Within GGA-PBE, Ge2ScBiSb2Te8 in R3m (remark: doubtful: it includes the strain energy of another functional's geometry) is found to have a mixing enthalpy with respect to R3m GeBiSbTe4 and R3m GeScSbTe4 of 4.669 meV atom⁻¹.